At the isotropic Eliashberg theory in r2SCAN level, Sc3RuSi3 (space group C2/m) (spin-orbit: if heavy) shows a T_c from the isotropic Eliashberg equations using r2SCAN with any SOC correction applied of 0.0 K. According to DFT-r2SCAN, AgZn2AlS4 (space group I-42m) has a magnetic moment per atom of 0.00 μB per atom. At the PBE0 level, Ba2Hf7O16 (space group R-3) shows a calculated minimum direct band gap of 6.69 eV, a volumetric mass density of 9.15 g/cm3 and an energy relative to competing phases of 39 meV/atom. At the DFT-r2SCAN level, LuTaN2 (space group P63/mmc) shows a volumetric mass density of 13.80 g/cm3, an energy relative to competing phases of -13 meV/atom, an E_coh of 7.19 eV atom⁻¹ and a DOS at E_F of 0.01 per eV per atom. According to DFT-r2SCAN, Sc4NiPt2 (space group R-3m) has a magnetic moment per atom of 0.00 μB per atom. At the DFT-r2SCAN level, cubic Na2WO4 shows a magnetic moment per atom of 0.00 μB per atom. At the DFT-r2SCAN level, the K2VTe3O12(10-11) surface (space group R-3m) shows a surface energy per unit area of 0.71 J m⁻². At the DFT-HSE06 level, Na2ZnS2 (space group Ibam) shows a calculated band-gap energy of 3.49 eV. At the r2SCAN+U, with HSE06's ε∞ level, Mg3FeSi2O8 (space group Pmc21) shows an ω_max(Γ) with LO–TO splitting of 1068 cm-1 and a Pekar factor 1/ε_∞ − 1/ε_0 of 0.214. At the r2SCANh level, ZnAlAsS (space group Pca21) shows a static dielectric constant ε_0 of 9.3. At the perturbation theory (r2SCAN) level, BeCdSn2P4 (space group I-4) shows an optical dielectric constant (AMSET input) of 10.3. At the Boltzmann equation in PET-MAD, on a structure that the potential relaxed and DFT didn't level, β-NaFeO2-type MgSiN2 (temperature: 300, grain: 1000) shows an average phonon thermal conductivity at 300 K from Boltzmann transport with an ML potential of 50.13 W/(m K), a MLIP-BTE lattice thermal conductivity κ_L in the best-conducting direction at 300 K of 51.76 W/(m K), a smallest eigenvalue of κ_lat (ML potential, phonon BTE, T = 300 K) of 47.38 W/(m K), a κ_ph anisotropy ratio (max/min, 300 K, MLFF + BTE) of 1.09, an average isotopically pure lattice thermal conductivity at 300 K (BTE, machine-learning potential) of 52.23 W/(m K) and a mean relative phonon linewidth at 300 K (BTE, machine-learning potential) of 0.46 %. Experimentally, MgSiN2 (Pna21) has a thermal conductivity of 23 W/(m K) (ceramic, 300 K). According to DFT-r2SCAN, the (111) surface of alpha-Ta5Si3 (space group I4/mcm) has a work function φ of 4.33 eV. According to DD-RSH-CAM, LiSiB (space group P63mc) has a calculated band-gap energy of 1.15 eV. According to DFT-r2SCAN, MnFeB (space group C2/m) has a formation energy per atom of -0.23 eV atom⁻¹. According to the bands' velocities (r2SCAN, with PBEsol's spin-orbit correction), Sc2HfN2 (space group Immm) has a r2SCAN plasma energy including any spin-orbit correction of 4.13 eV. At the r2SCAN+rVV10 level, Ba2PbCeO6 (space group P21/c) shows a volumetric mass density of 7.33 g/cm3, an energy relative to competing phases of -11 meV/atom and an E_coh of 5.66 eV atom⁻¹. At the DFT-r2SCAN level, Ca2Ge (space group Pnma) shows an elastic shear modulus of 24 GPa and a Young's modulus of 59 GPa. According to DFT-HSE06, ordered Cd0.25Zn0.75O (space group P3m1) has a formation energy per atom of -1.37 eV atom⁻¹. At the DFT-r2SCAN level, Sc6IrZnO (space group F-43m) shows a highest magnetic moment on any atom of 0.07 μ_B, a saturation magnetisation μ_0M_s of 0.07 T and an unsigned degree of spin polarisation at E_F of 13 %. According to HSE06 with spin-orbit coupling where it matters, averaged at 300 K, over all directions, ZnIn2SnP4 (space group I-42m) (carriers: holes) has an average effective mass of holes with the HSE06 hybrid functional of 0.52 m_0. According to DFT-r2SCAN, the Fe5Ge2(1 1 1) surface (space group C2/m) has a work function φ of 4.29 eV. According to Boltzmann equation in PBEsol, zircon-type LuVO4 (space group I41/amd) (temperature: 300) has a mean κ_L at 300 K (BTE, PBEsol) of 6.20 W/(m K), a PBEsol Boltzmann-transport lattice thermal conductivity κ_l along the lowest-κ direction at 300 K of 5.77 W/(m K), a PBEsol-BTE phonon thermal conductivity anisotropy factor (maximum/minimum) at T = 300 K of 1.22, a PBEsol-BTE average phonon linewidth normalized by frequency at 300 K of 2.61 % and a relative contribution of phonon coherences to the lattice thermal conductivity at 300 K (BTE, PBEsol) of 5.95 %. As measured, it has a thermal conductivity of 7.5 W/(m K) (single crystal, along a, undoped, approximate literature average). According to r2SCAN with the gap of HSE06, with independent particles, Cs3Cr2Br9 (space group P63/mmc) has a 248 nm k value of the film of 0.64 and a refractive index n of the film at 248 nm of 2.23. According to DFT-HSE06, hexagonal YGaO3 (space group P63cm) (temperature: 300) has a BTE-calculated κ_latt in the direction of easiest heat flow at 300 K (DFT-HSE06) of 13.48 W/(m K), an average isotopically pure lattice thermal conductivity at 300 K (BTE, HSE06) of 10.43 W/(m K), a 4ph share of the total scattering rate of heat-carrying phonons at 300 K (HSE06 phonon BTE) of 4.0 %, a phonon mean free path at 50% cumulative lattice thermal conductivity at 300 K (BTE, HSE06) of 89.9 nm, a lattice thermal conductivity κ_a at 300 K (Boltzmann transport, HSE06 hybrid functional) of 8.75 W/(m K) and a κ_L along b at 300 K (BTE, HSE06) of 8.75 W/(m K). At the DFT-HSE06 level, Mn3WO6 (space group R-3) (remark: with a line 81% as strong at 317 cm⁻¹) shows a wavenumber of the most intense infrared band calculated with HSE06 of 553 cm-1. According to derived from Eliashberg theory (on r2SCAN's linear response, with PBEsol's spin-orbit correction), AuSb (space group P63/mmc) (spin-orbit: if heavy) has a thermodynamic critical magnetic field at 0 K of 27 mT. At the r2SCAN, with independent particles level, LaScSi (space group I4/mmm) shows a 248 nm k value of the film of 1.98 and a refractive index n of the film at 248 nm of 2.08. According to r2SCAN+rVV10, Sb3Se2 (space group C2/m) has a volume of 27.9 Å³/atom. According to r2SCAN, Reuss's bound at 300 K, Ca2NiRh4B4 (space group Fmmm) has a Reuss bulk modulus K_R at 300 K (r2SCAN) of 150.2 GPa. According to DFT-r2SCAN, Fe2Sc2S5 (space group Cmc21) has a volume of 17.1 Å³/atom. At the r2SCAN+rVV10 level, monoclinic wolframite ScNbO4 shows a volume of 11.5 Å³/atom.